Compound & Symmetry & Case & Theory & Remark & Result \\
\hline
La2Te3MoO12 & Pnma & Sb substituting for Te (6-fold site), 1 in 12 & DFT (r2SCAN) & doubtful: differences from other cells or methods may come from unequal k-meshes, smearings or other settings & largest spin moment on one atom 0.170 μB \\
trigonal Na$_3$InCl$_6$ (0001) surface & - & 18.5 Å thick film & HSE12s & - & electron affinity 4.09 eV \\
TiTaW$_2$ (010) surface & #44 & 4.5 Å thick film & vdW-DF2 & - & work function 4.72 eV \\
lanthanum platinum borocarbide (100) surface & #139 & 7.7 Å thick film & DFT (PBEsol) & - & work function 4.14 eV \\
MoIrCo$_2$ & #123 & neutral Co monovacancy (V$_\text{Co}$), supercell of 32 atoms & DFT (r2SCAN) & doubtful & density of states within about 0.4 eV of the Fermi level 0.803 states/eV per atom; spin polarisation near the Fermi level -0.13 %; net spin moment of the cell 8.421 μB; largest spin moment on one atom 1.333 μB \\
Mg$_2$Pd$_3$Sn$_2$ & #160 & Li-on-Pd substitution (Li$_\text{Pd}$) (site 2 of 3), 1/12 substitution & SCAN & doubtful: it includes the strain energy of another functional's geometry & substitution energy 0.96 eV \\
K2WCl4Br2 & I4/m & neutral Cl vacancy, 36-atom cell & DFT (PBEsol) & doubtful: a missing or small moment may come from starting with too little spin, or none & density of states within about 0.4 eV of the Fermi level 0.783 states/eV per atom \\
Mg$_4$ZnSn$_3$ (110) surface & #123 & 11.3 Å thick film & hybrid DFT (HSE06) & doubtful: it includes the strain energy of another functional's geometry & surface energy 0.59 J/m² \\